DFT results

Rb3Al2Bi3 in Cmcm was studied in r2SCAN+rVV10, where its minimum aluminum–bismuth bond distance d_min equals 2.74 Å and its minimum rubidium–bismuth bond distance d_min equals 3.59 Å.